Simulation summary

CuFeNi$_{3}$Pt (#99) | DFT-PBEsol | V/N: 11.6 Å^3/atom
Al$_{3}$As$_{5}$Ga$_{2}$ (#8) | HSE03 | V/N: 23.0 Å^3/atom
AuPdAgIn (Pmmm) | MACE-MPA-0 (machine-learned potential) | V/N: 17.9 Å^3/atom
SnSi3 (Pmmn) | DFT-PBEsol | V/N: 23.2 Å^3/atom
In$_{3}$P$_{3}$S$_{3}$Tl$_{2}$ (#6) | DFT (r2SCAN) | V/N: 27.5 Å^3/atom
Nb$_{2}$Ru$_{3}$ (#139) | hybrid DFT (HSE06) | V/N: 15.4 Å^3/atom
Cd$_{3}$MgS$_{2}$SeTe (#38) | MACE-MPA-0 (machine-learned potential) | V/N: 29.1 Å^3/atom
Ba2MnCo3Sb4 (C222) | DFT-PBEsol | V/N: 22.5 Å^3/atom
Au$_{2}$Ga$_{2}$SeTe$_{3}$ (#5) | DFT-PBEsol | V/N: 28.1 Å^3/atom
AuClCs$_{2}$ (#225) | DFT (LDA) | V/N: 32.7 Å^3/atom
Al$_{4}$GaP$_{5}$ (#82), +1.6% (001) biaxial strain | PET-OMAD-S+D3(BJ) (machine-learned potential) | V/N: 20.2 Å^3/atom
AgCa$_{2}$Sn (#225) | DFT (LDA) | V/N: 24.4 Å^3/atom